Simulation summary

Calculations on MoMg3O6 in R3, #146 with r2SCANh yield a formation enthalpy of -2.6 eV per atom.

Calculations on Li2CdGeS4 in Pmn21 with r²SCAN yield a formation enthalpy of -1.0 eV per atom.

With r2SCAN+U, we obtain for monoclinic Li2FeS2O8 a formation enthalpy of -1.9 eV per atom.

With r²SCAN, we obtain for AlGa2InO6 in Pna21, #33 a formation enthalpy of -2.3 eV per atom.

Calculations on PdSrBa2 in Pnma, #62 with r²SCAN yield a formation enthalpy of -0.3 eV per atom.

With B3LYP, we obtain for SnBe16Zn15Se32 in I-4, #82 a formation enthalpy of -0.9 eV per atom.

Calculations on Zn3AuSr4 in Pmm2, #25 with r²SCAN yield a formation enthalpy of -0.4 eV per atom.

Calculations on MgCd2Te2S in Imm2 with r2SCAN+rVV10 yield a formation enthalpy of -0.8 eV per atom.